a mean-field microkinetic model on optB88-vdW//rev-vdW-DF2 (worse than guessing on published processes) gives plasma-free ALD of Rh metal on Rh(111) by successive pulses of Rh(CH2CHCH2)3, O2 and H2 (doses: 10 Pa for 2 s then 100 Pa for 10 s then 100 Pa for 10 s, with 5 s purges) (remark: this model missed its lab check; depends on steps whose barriers are unknown; the model has no sink for the precursor's carbon, so any that stays limits growth; self-limited growth) a net Rh growth per cycle at 100 °C of 0.29 atoms/nm², a net Rh growth per cycle at 200 °C of 1.3 atoms/nm², a net Rh growth per cycle at 300 °C of 1.3 atoms/nm² and a net Rh growth per cycle at 400 °C of 1.3 atoms/nm².